Computed values

- hydrogen-passivated Si(100)-2×1 surface with a single H on every dimer atom, surface Si atom (bonded to 3 Si, and to Hf of the adsorbate; 0.1 Å above the adsorbate-free surface's top heavy atom) beside the adsorbed product of the step Si-H* + Hf(OMe)4 → Si-Hf(OMe)3* + MeOH, areal coverage of 0.85 per square nanometer: r²SCAN+rVV10 (remark: the product may have lower forms) shortest Si–Si bond length 2.36 Å, longest Si–Si bond length 2.42 Å, surface–adsorbate Si–Hf bond length 2.71 Å